Calculated properties

With HSE06 on r2SCAN geometries, we obtain for an O atom (bonded to 2 Ga and 1 Zn; 2.73 Å from the defect) at an O vacancy with one H 2.5 Å away (charge -1; as H on metal; the missing O was bonded to 2 In, 1 Ga and 1 Zn; the metals nearest to the vacant site are In at 1.8 Å, In at 1.9 Å, Ga at 2.3 Å, Zn at 2.5 Å and Zn at 3.7 Å) in a-In–Ga–Zn–O with cation ratio In:Ga:Zn = 1:3:2 (remark: such values missed their lab check; a learned potential made the glass; metals trap two of the electrons, and in HSE06 such forms are almost never as stable as charge +1) a ¹⁷O C_Q of -3.56 MHz.
Calculations on an O atom (bonded to 2 In, 1 Ga and 1 Zn; to 2 In and 1 Ga without the defect; 2.72 Å from the defect) at an O vacancy holding one H (charge -1; as H on metal; the missing O was bonded to 1 In, 1 Ga and 2 Zn; nearest metals Zn at 1.6 Å, Ga at 1.7 Å, Zn at 2.0 Å, In at 2.6 Å and Zn at 3.2 Å) in amorphous In-Ga-Zn oxide (In:Ga:Zn = 4:2:3) with LAK on r2SCAN geometries (remark: such values missed their lab check; a learned potential made the glass; it may ionize in a larger cell; metals trap two of the electrons, and in HSE06 such forms are almost never as stable as charge +1) yield a ¹⁷O C_Q of -3.73 MHz.
Calculations on an O atom (neighbours Ga at 1.80 Å (which has 4 O), Zn at 1.89 Å (4 O), Zn at 1.95 Å (3 O); 2.41 Å from the defect) at an O vacancy holding one H (charge +1; as H on metal; the missing O was bonded to 1 In, 1 Ga and 1 Zn; nearest metals Ga at 2.1 Å, Zn at 2.1 Å, In at 2.7 Å, Ga at 2.7 Å and Zn at 3.1 Å) in a-In–Ga–Zn–O with cation ratio In:Ga:Zn = 1:4:1 with LAK on r2SCAN geometries (remark: such values missed their lab check; a learned potential made the glass; the sign means little, as η is near 1) yield a ¹⁷O C_Q of 3.87 MHz and a η (EFG) of 0.93.
Calculations on an O atom (bonded to 2 In and 1 Ga; 3.74 Å from the defect) at an O vacancy with one H 4.6 Å away (charge +1; as H on metal; the missing O was bonded to 1 In and 3 Zn; the metals nearest to the vacant site are Zn at 1.9 Å, Zn at 2.3 Å, In at 2.6 Å, Zn at 2.9 Å and Ga at 3.2 Å) in a-InGaZnO4 (cooling rate 270 K/ps) with HSE06 on r2SCAN geometries (remark: such values missed their lab check; a learned potential made the glass; includes a lasting rearrangement of the glass) yield a ¹⁷O C_Q of 4.56 MHz.
With HSE06 on r2SCAN geometries, we obtain for an O atom (bonded to 3 In and 1 Zn; 3.86 Å from the defect) at an O vacancy holding one H (charge -1; as H on metal; the missing O was bonded to 4 In; nearest metals In at 1.7 Å, In at 2.4 Å, In at 2.4 Å, In at 2.8 Å and Zn at 3.4 Å) in In-Zn-O in the amorphous phase (In:Zn at. ratio 5:1) (remark: such values missed their lab check; a learned potential made the glass; metals trap two of the electrons, and in HSE06 such forms are almost never as stable as charge +1) a ¹⁷O C_Q of -1.09 MHz.
Calculations on an O atom (bonded to 2 In and 1 Zn; 3.17 Å from the defect) at interstitial H (charge -1; as H on metal; nearest metals Zn at 1.7 Å, In at 2.1 Å, In at 3.0 Å, Zn at 3.3 Å and In at 3.9 Å) in In-Zn-O in the amorphous phase (In:Zn at. ratio 2:1) with HSE06 on r2SCAN geometries (remark: such values missed their lab check; a learned potential made the glass; usually not the lowest form at this charge) yield a ¹⁷O C_Q of 5.78 MHz.
With LAK on r2SCAN geometries, we obtain for an O atom (bonded to 3 Ga; 2.89 Å from the defect) at interstitial H (charge -1; as H on metal; nearest metals Ga at 1.5 Å, Ga at 2.6 Å, Ga at 2.6 Å, Ga at 2.7 Å and Ga at 3.4 Å) in am-Ga2O3 (remark: such values missed their lab check; a learned potential made the glass; usually not the lowest form at this charge) a ¹⁷O C_Q of 5.35 MHz.
Calculations on an O atom (bonded to 1 In and 3 Zn; 3.08 Å from the defect) at interstitial H (charge +1; as a hydroxyl; nearest metals Zn at 2.3 Å, In at 2.5 Å, In at 2.5 Å, In at 2.7 Å and In at 2.8 Å) in In-Zn-O in the amorphous phase (In:Zn at. ratio 1:3) with r²SCAN (remark: such values missed their lab check; a learned potential made the glass; the sign means little, as η is near 1) yield a ¹⁷O C_Q of 1.59 MHz and a η (EFG) of 0.98.